Simulation summary

With DFT-PBEsol, we obtain for Ge substituting for Si (next to 2 Pd, 2 Si and 4 Ti) in ZrTi2PdSi4 [Pm] (12.5% Ge) a near-Fermi-level density of states (DOS, window half-width ≈ 0.4 eV) of 0.482 states/eV per atom.
With DFT-r2SCAN, we obtain for a (110) slab of lanthanum niobium oxide LaNb2O6 [C2/m] (11.0 Å thick film) an E_vac − EF of 3.20 eV.
With DFT-r2SCAN, we obtain for a (11-20) slab of potassium barium antimonide KBaSb [P6_3/mmc] (8.9 Å thick film) a calculated Eg of 0.50 eV.
With MS-B86bl, we obtain for Mg4La3Sc intermetallic [P4/mmm] (remark: doubtful: it includes the strain energy of another functional's geometry) an E_form of -0.08 eV per atom.
With DFT (LDA), we obtain for substitutional Lu on the Ca site in cubic AuBiCa (1 out of 8) a near-Fermi-level density of states (DOS, window half-width ≈ 0.4 eV) of 0.245 states/eV per atom.
Calculations on In2S3 (indium sulfide) [Cmc2_1] with HSEsol yield a me* of 0.19 m₀.
With r²SCAN-L, we obtain for tetragonal iron disilicide a near-Fermi-level density of states (DOS, window half-width ≈ 0.4 eV) of 0.415 states/eV per atom.
With DFT-HSE06, we obtain for Mo substituting for Sc (next to 3 Si and 3 Te) in Sc8Si3Te4Se [R-3m] (1 in 16) a ΔE_sub of 3.19 eV.